{"formula": "OH-covered SiO2 (101) surface (α-cristobalite model) with 4.9 (Si-O)3Si-OH groups per nm²", "case": "etch step (*NH)2(*O)SiF + H2O(g) → (*NH)(*O)SiF(OH) + *NH2 (H2O breaking the Si-N back bond; NH in place of two of the site's O neighbours), 1.63 nm² cell", "xc": "r²SCAN+rVV10", "Si-O distance of the newly formed bond in the product [Å]": 1.62, "N-H distance of the newly formed bond in the product [Å]": 1.01}